Computed values

[GGA-PBEsol] Ir [Fm-3m], randomly distributed Ta_Ir substitutional defects, concentration of 5.8 per 100 host sites: root mean square deviation (RMSD) of atomic positions from the lattice sites = 0.03 Å, largest principal lattice strain in any cell vs. the perfect crystal at the same volume (±2 points) = 0.1 %
[harmonic transition-state theory on RPBE//rev-vdW-DF2] the reaction H2O* → OH* + H* on Rh(211) precovered with 1.7 hfac per nm², 1.78 nm² cell, hfac: hexafluoroacetylacetonate (remark: the layer rearranges into a lower form than its reference; the layer has a lower arrangement that the search missed; counts from the reactant's rearranged layer; the search may have missed a lower arrangement of the layer): base-10 logarithm of the forward reaction rate constant in s⁻¹ at 200 °C = 3.2, base-10 logarithm of the forward reaction rate constant in s⁻¹ at 300 °C = 5.0, base-10 logarithm of the forward reaction rate constant in s⁻¹ at 400 °C = 6.2
[RPBE//rev-vdW-DF2] RuF5 adsorbed on CsCl-type RuSi(110), Ru/Si termination, F precoverage 10.3 nm⁻², periodic surface cell of 0.97 square nanometres (remark: the same calculation in rev-vdW-DF2 missed its lab check on clean surfaces; the surface itself rearranges; the layer rearranges into a lower form than its reference; an adsorbed state may be short-lived; the layer has a lower arrangement that the search missed; the search may have missed a lower arrangement of the layer; may include a further rebuilding of the surface; the layer is metastable): E_ads (negative if bound) = -1.78 eV
[RPBE//rev-vdW-DF2] dissociation of adsorbed CH3CH2OH into adsorbed CH3CH2O and H on Mo(110) with 1.7 preadsorbed ethylbenzene molecules per nm², 1.75 nm² cell, PhEt: ethylbenzene (remark: the search may have missed a lower arrangement of the layer): Ea of the reverse step, with the products adsorbed apart as the reference = 1.65 eV